Calculated properties

1. rock-salt VC (space group Fm-3m): DFT (r2SCAN) (remark: without LO-TO splitting) highest zone-center phonon frequency 535 cm⁻¹
2. ordered Sn0.5Ge0.1Si0.4 (space group No. 160): PET-MAD-S 1.6 (machine-learned potential) (remark: without LO-TO splitting) highest zone-center phonon frequency 397 cm⁻¹
3. Au4 Ge1 In1 (space group No. 146): PET-OMAD-S (machine-learned potential) (remark: without LO-TO splitting) highest zone-center phonon frequency 158 cm⁻¹
4. Ag1 Al1 Cu2 Li4 (space group No. 166): MACE-MPA-0 (machine-learned potential) (remark: without LO-TO splitting) highest zone-center phonon frequency 403 cm⁻¹
5. rhombohedral AgBiSe2, +3.6% axial strain in the [11-20] direction: MACE-MPA-0 (machine-learned potential) (remark: without LO-TO splitting) highest zone-center phonon frequency 145 cm⁻¹
6. Al1 Fe2 V1 (space group No. 225), +2% (110) biaxial strain: DFT (LDA) (remark: without LO-TO splitting) highest zone-center phonon frequency 396 cm⁻¹
7. Mo1 Te2, 2D sheet, biaxially strained in plane by -0.5%: CHGNet 0.3.0 (machine-learned potential) (remark: without LO-TO splitting) highest zone-center phonon frequency 255 cm⁻¹
8. In1 N3 Sc1 Y1 (space group No. 156), +3.6% shear deformation between [11-20] and [0001]: DFT (r2SCAN) (remark: without LO-TO splitting) highest zone-center phonon frequency 608 cm⁻¹